First-principles data

We ran r²SCAN on Fe3NiRh2 (space group Cmmm) and found that its mean Bader atomic volume of iron is 10.6 Å³, its mean Bader atomic volume of nickel is 12.6 Å³ and its mean Bader atomic volume of rhodium is 16.3 Å³.

We ran r²SCAN+rVV10 shifted to the HSE06 gap on CmAtBr2 (space group C2/m) and found that its index of refraction at 589 nm for light polarized 32° from the c-axis is 1.95, its refractive index at 589 nm in a direction 46° from the a axis is 2.05 and its real part of the refractive index for E ∥ b at 589 nm is 2.06.

When MgGaO(BO3) (space group Pnma) is calculated with r²SCAN, the effective mass of electrons along the crystallographic b axis is 0.36 m₀, the effective mass of electrons along the crystallographic c axis is 0.47 m₀ and the electron mass parallel to the a-axis is 0.50 m₀.

We ran r²SCAN on Ca3Pt2As4 (space group C2/m) and found that its ρλ along the worst axis is 75.9 ×10⁻¹⁶ Ω m².

When Cr2N (P-31m) is measured, the bulk modulus is 275 GPa. When Cr2N (hexagonal, P-31m) is measured, the Young's modulus is 313.8 GPa and the density is 6.51 g/cm³ (theoretical). When Cr2N (chromium heminitride) (space group P2/c) is calculated with r²SCAN, the shear modulus μ is 108 GPa, the Young's modulus (Y) is 262 GPa, the ν is 0.21, the crystal density is 6.10 g/cm³, the bulk modulus under hydrostatic loading is 150 GPa and the AU is 0.66.

When C9H18Cl2N6OS (space group P-1) is calculated with r²SCAN+rVV10, the E_above_hull is 176 meV per atom, the E_coh is 4.28 eV per atom and the crystal density is 1.50 g/cm³.

When Sr2TmTaO6 (space group P21/c) is calculated with r²SCAN, the effective mass of holes at 8° to the a-axis is 4.6 m₀, the hole mass 8° off the ab-plane normal is 5.5 m₀ and the mh* along b is 6.7 m₀.

When PaRu3Ga2 (space group P-3m1) is calculated with r²SCAN, the mean atoms-in-molecules (AIM) charge on Pa is 1.38 e, the mean atoms-in-molecules (AIM) charge on Ru is -0.66 e and the mean atoms-in-molecules (AIM) charge on Ga is 0.30 e.

We ran r²SCAN on Sr2Sn(OH)8 (space group P21/c) and found that its elastic stiffness constant C46 is 2.7 GPa.

We ran r²SCAN+rVV10 on NaLiAg2I4 (space group I-4) and found that its mean atoms-in-molecules (AIM) charge on Na is 0.85 e, its mean atoms-in-molecules (AIM) charge on Li is 0.89 e, its mean atoms-in-molecules (AIM) charge on Ag is 0.34 e and its mean atoms-in-molecules (AIM) charge on I is -0.61 e.

When ScRhP (space group Pnma) is calculated with r²SCAN, the 3d-projected electron count per Sc site in the occupied bands is 1.9, the centre of gravity of the occupied Sc 3d states with respect to the Fermi energy is -2.55 eV, the 4d-projected electron count per Rh site in the occupied bands is 8.4, the centre of gravity of the occupied Rh 4d states with respect to the Fermi energy is -3.19 eV, the 3p-projected electron count per P site in the occupied bands is 3.8 and the centre of gravity of the occupied P 3p states with respect to the Fermi energy is -4.59 eV.

We ran r²SCAN on Pd3AgTe (space group P21/m) and found that its 5p-projected electron count per Te site in the occupied bands is 4.0 and its centre of gravity of the occupied Te 5p states with respect to the Fermi energy is -4.98 eV.